Compound, System, Functional, Remark, Energy relative to the bulk rock salt (Fm-3m) phase and free H2O at 0 K [meV per cation]
"cubic MgO (110) slab model (rock salt, Fm-3m, 10 cation layers, no substrate)", "2×2 cell, with 1 H2O taken up on each face per 50 Å² cell", r2SCAN+rVV10, not checked against measurements, 284.3